DFT results

Q: What does DFT-r2SCAN give for an O atom (of a hydroxyl; neighbours Zn at 2.01 Å (which has 4 O), In at 2.21 Å (5 O), Zn at 2.23 Å (4 O); H at 0.971 Å; 0.97 Å from the defect) at interstitial H (charge +1; as a hydroxyl; nearest metals Zn at 2.4 Å, In at 2.5 Å, Zn at 2.6 Å, Ga at 2.8 Å and Zn at 3.5 Å) in amorphous In-Ga-Zn-O (In:Ga:Zn = 1:3:2) (remark: such values missed their lab check; a learned potential made the glass)?
A: The ¹⁷O QCC (C_Q) is -5.65 MHz and the asymmetry η_Q of the quadrupole coupling tensor is 0.11.

Task: estimate the DFT-r2SCAN result for an O atom (bonded to 3 In and 1 Zn; 2.49 Å from the defect) at interstitial H (charge -1; as H on metal; nearest metals Zn at 1.8 Å, In at 1.9 Å, In at 2.3 Å, Zn at 2.8 Å and Zn at 3.2 Å) in amorphous indium zinc oxide with an atomic In:Zn ratio of 1:2 (remark: such values missed their lab check; a learned potential made the glass; usually not the lowest form at this charge; includes a lasting rearrangement of the glass; the sign means little, as η is near 1).
Answer: ¹⁷O QCC (C_Q) 1.67 MHz and asymmetry η_Q of the quadrupole coupling tensor 0.91

Task: estimate the DFT-r2SCAN result for an O atom (bonded to 2 In, 1 Ga and 1 Zn; 3.59 Å from the defect) at an O vacancy holding two H (charge +2; as one H on metal and a hydroxyl; the missing O was bonded to 3 In and 1 Zn; nearest metals In at 2.1 Å, In at 2.2 Å, Zn at 2.7 Å, In at 2.7 Å and Zn at 2.9 Å) in amorphous In-Ga-Zn oxide (In:Ga:Zn = 3:1:1) (remark: such values missed their lab check; a learned potential made the glass).
Answer: ¹⁷O QCC (C_Q) 2.06 MHz and asymmetry η_Q of the quadrupole coupling tensor 0.78

Q: What does LAK on r2SCAN geometries give for an O atom (bonded to 3 In; 2.75 Å from the defect) at an O vacancy (charge +2; the missing O was bonded to 4 In; nearest metals In at 2.2 Å, In at 2.3 Å, In at 2.3 Å, In at 2.5 Å and In at 3.6 Å) in amorphous indium gallium oxide with an atomic In:Ga ratio of 2:1 (remark: such values missed their lab check; a learned potential made the glass)?
A: The ¹⁷O QCC (C_Q) is 3.97 MHz.

Q: What does LAK on r2SCAN geometries give for an O atom (bonded to 2 In and 2 Zn; 3.48 Å from the defect) at interstitial H (charge +1; as a hydroxyl; nearest metals Zn at 2.6 Å, In at 2.6 Å, In at 2.7 Å, Zn at 2.9 Å and Ga at 3.2 Å) in melt-quenched amorphous InGaZnO₄ (quench rate 270 K/ps) (remark: such values missed their lab check; a learned potential made the glass; includes a lasting rearrangement of the glass)?
A: The ¹⁷O QCC (C_Q) is 2.67 MHz.

Task: estimate the HSE06 on r2SCAN geometries result for an O atom (bonded to 2 In and 2 Ga; to 1 In and 2 Ga without the defect; 3.34 Å from the defect) at an O vacancy holding one H (charge +1; as H on metal; the missing O was bonded to 1 In and 2 Ga; nearest metals Ga at 1.8 Å, In at 1.9 Å, Ga at 2.8 Å, Ga at 3.3 Å and Ga at 3.4 Å) in amorphous In-Ga-Zn-O (In:Ga:Zn = 2:3:1) (remark: such values missed their lab check; a learned potential made the glass).
Answer: ¹⁷O QCC (C_Q) -2.45 MHz

Task: estimate the r2SCAN with semicore states result for an O atom (bonded to 1 In, 1 Ga and 2 Zn at 1.82 to 2.24 Å) in amorphous In-Ga-Zn-O (In:Ga:Zn = 1:4:1) (quenched structure 6, no defects) (remark: such values missed their lab check; a learned potential made the glass).
Answer: ¹⁷O QCC (C_Q) -2.03 MHz

Q: What does HSE06 on r2SCAN geometries give for an O atom (bonded to 3 Ga; 2.56 Å from the defect) at interstitial H (charge -1; as H on metal; nearest metals Ga at 1.7 Å, Zn at 1.7 Å, Ga at 3.0 Å, Ga at 3.1 Å and Ga at 3.2 Å) in amorphous gallium zinc oxide with an atomic Ga:Zn ratio of 5:1 (remark: such values missed their lab check; a learned potential made the glass; usually not the lowest form at this charge; includes a lasting rearrangement of the glass)?
A: The ¹⁷O QCC (C_Q) is 5.19 MHz.

Task: estimate the HSE06 on r2SCAN geometries result for an O atom (bonded to 3 Ga; 3.25 Å from the defect) at an O vacancy (charge +2; the missing O was bonded to 3 Ga; nearest metals Ga at 2.2 Å, Ga at 2.6 Å, Ga at 2.6 Å, Ga at 3.1 Å and Ga at 3.2 Å) in amorphous In-Ga oxide (In:Ga = 1:2) (remark: such values missed their lab check; a learned potential made the glass; includes a lasting rearrangement of the glass).
Answer: ¹⁷O QCC (C_Q) 5.32 MHz

Task: estimate the HSE06 on r2SCAN geometries result for an O atom (bonded to 2 Ga and 1 Zn; 3.45 Å from the defect) at an O vacancy (charge 0; the missing O was bonded to 2 In, 1 Ga and 1 Zn; nearest metals In at 1.7 Å, Zn at 1.9 Å, Ga at 2.1 Å, In at 2.7 Å and Zn at 3.7 Å) in amorphous In-Ga-Zn-O (In:Ga:Zn = 2:1:3) (remark: such values missed their lab check; a learned potential made the glass).
Answer: ¹⁷O QCC (C_Q) -4.12 MHz

Task: estimate the DFT-r2SCAN result for an O atom (bonded to 3 In and 1 Ga; 2.59 Å from the defect) at interstitial H (charge -1; as a hydroxyl; nearest metals In at 2.6 Å, Ga at 2.6 Å, In at 2.6 Å, In at 2.6 Å and Ga at 2.9 Å) in amorphous In-Ga-Zn-O (In:Ga:Zn = 3:2:1) (remark: such values missed their lab check; a learned potential made the glass; it may ionize in a larger cell; metals trap two of the electrons, and in HSE06 such forms are almost never as stable as charge +1).
Answer: ¹⁷O QCC (C_Q) -2.91 MHz and asymmetry η_Q of the quadrupole coupling tensor 0.30

Task: estimate the r2SCAN with semicore states result for an O atom (bonded to 4 Zn at 1.87 to 2.16 Å) in amorphous gallium zinc oxide with an atomic Ga:Zn ratio of 1:2 (quenched structure 4, no defects) (remark: such values missed their lab check; a learned potential made the glass).
Answer: ¹⁷O QCC (C_Q) 1.96 MHz

Task: estimate the LAK on r2SCAN geometries result for an O atom (bonded to 2 Ga and 1 Zn; 3.74 Å from the defect) at interstitial H (charge -1; as a hydroxyl; nearest metals Ga at 2.4 Å, Ga at 2.4 Å, Ga at 2.6 Å, Ga at 2.9 Å and Ga at 3.0 Å) in amorphous Ga-Zn oxide (Ga:Zn = 2:1) (remark: such values missed their lab check; a learned potential made the glass; metals trap two of the electrons; includes a lasting rearrangement of the glass).
Answer: ¹⁷O QCC (C_Q) 5.32 MHz

Q: What does LAK on r2SCAN geometries give for an O atom (bonded to 1 Ga and 2 Zn; 3.16 Å from the defect) at an O vacancy (charge +2; the missing O was bonded to 1 In, 1 Ga and 1 Zn; nearest metals In at 2.2 Å, Ga at 2.3 Å, Zn at 2.4 Å, Zn at 3.2 Å and Zn at 3.3 Å) in amorphous In-Ga-Zn-O (In:Ga:Zn = 1:1:2) (remark: such values missed their lab check; a learned potential made the glass)?
A: The ¹⁷O QCC (C_Q) is 5.40 MHz.

Q: What does HSE06 on r2SCAN geometries give for an O atom (bonded to 2 In and 1 Ga; 3.03 Å from the defect) at an O vacancy (charge 0; the missing O was bonded to 3 In; nearest metals In at 1.6 Å, In at 2.2 Å, In at 2.6 Å, In at 2.8 Å and Ga at 3.0 Å) in amorphous indium gallium oxide with an atomic In:Ga ratio of 3:1 (remark: such values missed their lab check; a learned potential made the glass)?
A: The ¹⁷O QCC (C_Q) is 5.00 MHz.

Q: What does HSE06 on r2SCAN geometries give for an O atom (bonded to 3 In; 2.68 Å from the defect) at an O vacancy holding one H (charge +1; as H on metal; the missing O was bonded to 4 In; nearest metals In at 1.9 Å, In at 2.4 Å, In at 2.4 Å, In at 2.8 Å and Zn at 3.5 Å) in amorphous indium zinc oxide with an atomic In:Zn ratio of 2:1 (remark: such values missed their lab check; a learned potential made the glass)?
A: The ¹⁷O QCC (C_Q) is 4.51 MHz.

Q: What does HSE06 on r2SCAN geometries give for an O atom (bonded to 1 In and 3 Ga; 2.67 Å from the defect) at an O vacancy with one H 3.2 Å away (charge -1; as H on metal; the missing O was bonded to 3 Ga; the metals nearest to the vacant site are Ga at 1.6 Å, In at 1.8 Å, Ga at 2.1 Å, Ga at 3.1 Å and Ga at 3.4 Å) in amorphous indium gallium oxide with an atomic In:Ga ratio of 1:5 (remark: such values missed their lab check; a learned potential made the glass; metals trap two of the electrons, and in HSE06 such forms are almost never as stable as charge +1)?
A: The ¹⁷O QCC (C_Q) is 2.32 MHz.

Task: estimate the HSE06 on r2SCAN geometries result for an O atom (bonded to 3 In; 3.89 Å from the defect) at an O vacancy with one H 3.2 Å away (charge -1; as H on metal; the missing O was bonded to 1 In, 1 Ga and 2 Zn; the metals nearest to the vacant site are Ga at 1.5 Å, In at 1.9 Å, Zn at 2.2 Å, In at 3.0 Å and In at 3.6 Å) in amorphous In-Ga-Zn-O (In:Ga:Zn = 2:1:2) (remark: such values missed their lab check; a learned potential made the glass; metals trap two of the electrons, and in HSE06 such forms are almost never as stable as charge +1).
Answer: ¹⁷O QCC (C_Q) 5.10 MHz

Task: estimate the LAK on r2SCAN geometries result for an O atom (bonded to 3 Ga; 3.26 Å from the defect) at an O vacancy (charge 0; the missing O was bonded to 3 Ga; nearest metals Ga at 1.4 Å, Ga at 1.7 Å, Ga at 2.3 Å, Ga at 3.0 Å and Ga at 3.6 Å) in Ga₂O₃ in the amorphous state (remark: such values missed their lab check; a learned potential made the glass).
Answer: ¹⁷O QCC (C_Q) 5.84 MHz

Task: estimate the HSE06 on r2SCAN geometries result for an O atom (bonded to 2 In and 2 Zn; 2.90 Å from the defect) at an O vacancy with one H 2.0 Å away (charge -1; as H on metal; the missing O was bonded to 3 In and 1 Zn; the metals nearest to the vacant site are Zn at 1.5 Å, In at 2.0 Å, In at 2.3 Å, In at 2.8 Å and In at 3.0 Å) in amorphous In-Zn oxide (In:Zn = 1:1) (remark: such values missed their lab check; a learned potential made the glass; it may ionize in a larger cell; metals trap two of the electrons, and in HSE06 such forms are almost never as stable as charge +1; the sign means little, as η is near 1).
Answer: ¹⁷O QCC (C_Q) -3.28 MHz

Task: estimate the LAK on r2SCAN geometries result for an O atom (bonded to 4 Zn; 3.09 Å from the defect) at interstitial H (charge +1; as a hydroxyl; nearest metals Zn at 2.4 Å, Zn at 2.5 Å, Zn at 2.5 Å, Zn at 2.6 Å and Zn at 2.6 Å) in amorphous gallium zinc oxide with an atomic Ga:Zn ratio of 1:5 (remark: such values missed their lab check; a learned potential made the glass).
Answer: ¹⁷O QCC (C_Q) 1.00 MHz

Q: What does LAK on r2SCAN geometries give for an O atom (bonded to 3 In; 2.65 Å from the defect) at an O vacancy with one H 2.5 Å away (charge -1; as H on metal; the missing O was bonded to 3 In; the metals nearest to the vacant site are In at 1.7 Å, In at 2.0 Å, In at 2.5 Å, In at 3.3 Å and In at 4.0 Å) in amorphous In2O3 (remark: such values missed their lab check; a learned potential made the glass; it may ionize in a larger cell; metals trap two of the electrons, and in HSE06 such forms are almost never as stable as charge +1)?
A: The ¹⁷O QCC (C_Q) is 4.87 MHz.

Task: estimate the LAK on r2SCAN geometries result for an O atom (bonded to 4 In; 3.30 Å from the defect) at interstitial H (charge -1; as a hydroxyl; nearest metals Ga at 2.4 Å, In at 2.7 Å, In at 2.7 Å, In at 2.9 Å and In at 3.1 Å) in amorphous In-Ga-Zn-O (In:Ga:Zn = 4:1:1) (remark: such values missed their lab check; a learned potential made the glass; metals trap two of the electrons, and in HSE06 such forms are almost never as stable as charge +1; includes a lasting rearrangement of the glass).
Answer: ¹⁷O QCC (C_Q) -1.69 MHz

Task: estimate the LAK on r2SCAN geometries result for an O atom (bonded to 1 Ga and 2 Zn; 3.41 Å from the defect) at an O vacancy (charge +2; the missing O was bonded to 4 Zn; nearest metals Zn at 2.1 Å, Zn at 2.6 Å, Zn at 2.8 Å, Zn at 2.9 Å and Ga at 3.5 Å) in amorphous In-Ga-Zn-O (In:Ga:Zn = 1:3:6) (remark: such values missed their lab check; a learned potential made the glass).
Answer: ¹⁷O QCC (C_Q) 4.61 MHz